Within RPBE + dilute-defect thermodynamics, a copper vacancy in AlCu$_{3}$ (Pmmn) (mm2 site, 2 equivalent positions per conventional cell, b axis longer than a) (remark: the same calculation in r2SCAN missed its lab check on diffusion in compounds) is found to have an apparent defect formation energy at 300 °C, stoichiometric composition of 0.88 eV, an effective formation energy at 300 °C with 0.2 at.% excess Al of 0.81 eV and an effective formation energy at 300 °C with 0.2 at.% excess Cu of 0.94 eV. Antisite aluminum on the scandium sublattice in ScAl$_{3}$ (Pm$\bar{3}$m) was studied in PBEsol + dilute-defect thermodynamics (remark: not checked against measurements), where its apparent defect formation energy at 300 °C, stoichiometric composition equals 1.70 eV, its effective formation energy at 300 °C with 0.2 at.% excess Al equals -0.01 eV and its effective formation energy at 300 °C with 0.2 at.% excess Sc equals 3.35 eV. Within RPBE + dilute-defect thermodynamics, antisite zirconium on the aluminum sublattice in ZrAl$_{3}$ (I4/mmm) (ZrAl3 prototype, Wyckoff site with 4 equivalent positions per conventional cell, site symmetry -4m2) (remark: not checked against measurements) is found to have an apparent defect formation energy at 300 °C, stoichiometric composition of 1.73 eV, an effective formation energy at 300 °C with 0.2 at.% excess Al of 3.58 eV and an effective formation energy at 300 °C with 0.2 at.% excess Zr of 0.30 eV. A calcium vacancy in CaAl$_{4}$ (I4/mmm) was studied in RPBE + dilute-defect thermodynamics (remark: the same calculation in r2SCAN missed its lab check on diffusion in compounds), where its apparent defect formation energy at 300 °C, stoichiometric composition equals 0.46 eV, its effective formation energy at 300 °C with 0.2 at.% excess Al equals -0.05 eV and its effective formation energy at 300 °C with 0.2 at.% excess Ca equals 2.64 eV. Antisite aluminum on the nickel sublattice in Al$_{3}$Ni$_{5}$ (Cmmm) (position of multiplicity 4 with site point group 2mm, lattice parameter a smaller than b) was studied in RPBE + dilute-defect thermodynamics (remark: not checked against measurements), where its apparent defect formation energy at 300 °C, stoichiometric composition equals 1.40 eV, its effective formation energy at 300 °C with 0.2 at.% excess Al equals 0.98 eV and its effective formation energy at 300 °C with 0.2 at.% excess Ni equals 1.81 eV. Within r2SCAN + dilute-defect thermodynamics, antisite tantalum on the aluminum sublattice in TaAl$_{3}$ (I4/mmm) (DO22 phase, 4-fold site with -4m2 symmetry) (remark: not checked against measurements) is found to have an apparent defect formation energy at 300 °C, stoichiometric composition of 1.85 eV, an effective formation energy at 300 °C with 0.2 at.% excess Al of 3.73 eV and an effective formation energy at 300 °C with 0.2 at.% excess Ta of 0.44 eV. A native aluminum interstitial in AlZr$_{3}$ (Pm$\bar{3}$m) (in an interstitial hole (non-split), lowest formation energy among the sites found) was studied in PBEsol + dilute-defect thermodynamics (remark: not checked against measurements), where its apparent defect formation energy at 300 °C, stoichiometric composition equals 4.03 eV, its effective formation energy at 300 °C with 0.2 at.% excess Al equals 3.37 eV and its effective formation energy at 300 °C with 0.2 at.% excess Zr equals 4.70 eV. Mo_Si antisite paired with an Si interstitial in Mo$_{3}$Si (Pm$\bar{3}$n) (lowest-energy structure identified) was studied in RPBE + dilute-defect thermodynamics (remark: not checked against measurements), where its apparent defect formation energy at 300 °C, stoichiometric composition equals 6.96 eV, its effective formation energy at 300 °C with 0.2 at.% excess Mo equals 6.53 eV and its effective formation energy at 300 °C with 0.2 at.% excess Si equals 7.39 eV. Antisite ruthenium on the aluminum sublattice in Al$_{3}$Ru$_{2}$ (I4/mmm) (2-fold Wyckoff position with site symmetry 4/mmm) was studied in PBEsol + dilute-defect thermodynamics (remark: not checked against measurements; uses lower magnetic states in which it wasn't relaxed), where its apparent defect formation energy at 300 °C, stoichiometric composition equals 1.86 eV, its effective formation energy at 300 °C with 0.2 at.% excess Al equals 3.70 eV and its effective formation energy at 300 °C with 0.2 at.% excess Ru equals 0.02 eV. Antisite vanadium on the aluminum sublattice in VAl$_{3}$ (I4/mmm) (DO22 phase, 4-fold site with -4m2 symmetry) was studied in r2SCAN + dilute-defect thermodynamics (remark: not checked against measurements; uses lower magnetic states in which it wasn't relaxed), where its apparent defect formation energy at 300 °C, stoichiometric composition equals 1.65 eV, its effective formation energy at 300 °C with 0.2 at.% excess Al equals 3.47 eV and its effective formation energy at 300 °C with 0.2 at.% excess V equals 0.28 eV. A native aluminum interstitial in AlCu (C2/m) (lowest-energy non-dumbbell interstitial found, in an open site, β = 125°) was studied in PBEsol + dilute-defect thermodynamics (remark: not checked against measurements), where its apparent defect formation energy at 300 °C, stoichiometric composition equals 1.55 eV, its effective formation energy at 300 °C with 0.2 at.% excess Al equals 1.26 eV and its effective formation energy at 300 °C with 0.2 at.% excess Cu equals 1.76 eV. A native silicon interstitial in ScSi (Cmcm) (in an interstitial hole (non-split), lowest formation energy among the sites found) was studied in PBEsol + dilute-defect thermodynamics (remark: not checked against measurements), where its apparent defect formation energy at 300 °C, stoichiometric composition equals 2.95 eV, its effective formation energy at 300 °C with 0.2 at.% excess Sc equals 5.06 eV and its effective formation energy at 300 °C with 0.2 at.% excess Si equals 1.64 eV. Within PBEsol + dilute-defect thermodynamics, antisite aluminum on the nickel sublattice in AlNi (Pm$\bar{3}$m) (remark: not checked against measurements) is found to have an apparent defect formation energy at 300 °C, stoichiometric composition of 2.12 eV, an effective formation energy at 300 °C with 0.2 at.% excess Al of 0.79 eV and an effective formation energy at 300 °C with 0.2 at.% excess Ni of 2.79 eV. A native rhodium interstitial in RhSi (Pnma) (in an interstitial hole (non-split), lowest formation energy among the sites found) was studied in RPBE + dilute-defect thermodynamics (remark: not checked against measurements), where its apparent defect formation energy at 300 °C, stoichiometric composition equals 3.01 eV, its effective formation energy at 300 °C with 0.2 at.% excess Rh equals 1.51 eV and its effective formation energy at 300 °C with 0.2 at.% excess Si equals 4.35 eV. Within r2SCAN + dilute-defect thermodynamics, Al vacancy in Al5W (P6322) (site of multiplicity 6 and symmetry .2.) (remark: this method missed its lab check on diffusion in compounds) is found to have an apparent defect formation energy at 300 °C, stoichiometric composition of 1.46 eV, an effective formation energy at 300 °C with 0.2 at.% excess Al of 1.70 eV and an effective formation energy at 300 °C with 0.2 at.% excess W of 1.16 eV. Antisite aluminum on the lithium sublattice in LiAl$_{3}$ (Pm$\bar{3}$m) was studied in RPBE + dilute-defect thermodynamics (remark: not checked against measurements), where its apparent defect formation energy at 300 °C, stoichiometric composition equals 0.25 eV, its effective formation energy at 300 °C with 0.2 at.% excess Al equals 0.19 eV and its effective formation energy at 300 °C with 0.2 at.% excess Li equals 0.30 eV. An aluminum vacancy in TiAl$_{2}$ (Cmmm) (site of multiplicity 4 and symmetry m2m, with the a axis shorter than b) was studied in PBEsol + dilute-defect thermodynamics (remark: the same calculation in r2SCAN missed its lab check on diffusion in compounds), where its apparent defect formation energy at 300 °C, stoichiometric composition equals 2.32 eV, its effective formation energy at 300 °C with 0.2 at.% excess Al equals 2.69 eV and its effective formation energy at 300 °C with 0.2 at.% excess Ti equals 1.94 eV. Within RPBE + dilute-defect thermodynamics, interstitial Re in Al6Re (Cmcm) (Re-Al dumbbell on Al's site, oriented about ⟨-112⟩) (remark: not checked against measurements) is found to have an apparent defect formation energy at 300 °C, stoichiometric composition of 2.80 eV, an effective formation energy at 300 °C with 0.2 at.% excess Al of 3.81 eV and an effective formation energy at 300 °C with 0.2 at.% excess Re of 1.23 eV. Antisite osmium on the aluminum sublattice in Al$_{3}$Os$_{2}$ (I4/mmm) (2-fold Wyckoff position with site symmetry 4/mmm) was studied in r2SCAN + dilute-defect thermodynamics (remark: not checked against measurements; uses lower magnetic states in which it wasn't relaxed), where its apparent defect formation energy at 300 °C, stoichiometric composition equals 1.33 eV, its effective formation energy at 300 °C with 0.2 at.% excess Al equals 2.67 eV and its effective formation energy at 300 °C with 0.2 at.% excess Os equals 0.00 eV. Within r2SCAN + dilute-defect thermodynamics, antisite nickel on the silicon sublattice in NiSi$_{2}$ (Fm$\bar{3}$m) (remark: not checked against measurements; which defect holds an off-stoichiometry is unsure) is found to have an apparent defect formation energy at 300 °C, stoichiometric composition of 1.33 eV, an effective formation energy at 300 °C with 0.2 at.% excess Ni of -0.02 eV and an effective formation energy at 300 °C with 0.2 at.% excess Si of 2.21 eV. Within PBEsol + dilute-defect thermodynamics, an aluminum vacancy in LuAl$_{2}$ (Fd$\bar{3}$m) (remark: the same calculation in r2SCAN missed its lab check on diffusion in compounds) is found to have an apparent defect formation energy at 300 °C, stoichiometric composition of 1.61 eV, an effective formation energy at 300 °C with 0.2 at.% excess Al of 2.11 eV and an effective formation energy at 300 °C with 0.2 at.% excess Lu of 1.11 eV. Within PBEsol + dilute-defect thermodynamics, antisite zirconium on the silicon sublattice in ZrSi (Cmcm) (remark: not checked against measurements) is found to have an apparent defect formation energy at 300 °C, stoichiometric composition of 5.15 eV, an effective formation energy at 300 °C with 0.2 at.% excess Si of 8.11 eV and an effective formation energy at 300 °C with 0.2 at.% excess Zr of 0.27 eV. Within RPBE + dilute-defect thermodynamics, a tantalum vacancy in Ta$_{2}$Si (I4/mcm) (remark: the same calculation in r2SCAN missed its lab check on diffusion in compounds) is found to have an apparent defect formation energy at 300 °C, stoichiometric composition of 2.48 eV, an effective formation energy at 300 °C with 0.2 at.% excess Si of 1.68 eV and an effective formation energy at 300 °C with 0.2 at.% excess Ta of 3.59 eV. Within PBEsol + dilute-defect thermodynamics, a native zirconium interstitial in ZrSi$_{2}$ (Cmcm) (in an interstitial hole (non-split), lowest formation energy among the sites found) (remark: not checked against measurements) is found to have an apparent defect formation energy at 300 °C, stoichiometric composition of 6.26 eV, an effective formation energy at 300 °C with 0.2 at.% excess Si of 7.46 eV and an effective formation energy at 300 °C with 0.2 at.% excess Zr of 3.74 eV.